{"compound": "RhH(PF3)4(ads) → Rh(PF3)4(ads) + H(ads) on Rh(111) at a CO precoverage of 5.7 nm⁻²", "system": "periodic surface cell of 1.57 square nanometres", "method": "rev-vdW-DF2", "Rh-H distance in the transition state (breaking bond) [Å]": 2.37, "magnitude of the transition state's imaginary frequency (rigid slab) [cm-1]": 444, "net Bader charge on the adsorbate in the transition state [e]": -0.28, "zero-point correction to the forward barrier [eV]": -0.05}